Calculated properties

Q: What does r2SCAN+rVV10 give for GeTe2 [C2/c]?
A: The permittivity at 633 nm (ε1) is 9.1 and the permittivity at 633 nm (ε2) is 7.7.